Crystal	Space group	Case	Functional	Remark	Result
Zn6SeSTe4	C2	-	revPBE	doubtful: it includes the strain energy of another functional's geometry	mixing enthalpy with respect to C222 Zn₃SeTe₂ and C222 Zn₃STe₂ 0.010 meV/atom
CdHg2Se3	P3m1	neutral Hg vacancy (site 1 of 2), 24-atom cell	revPBE	doubtful	net spin magnetic moment per cell 0.033 Bohr magnetons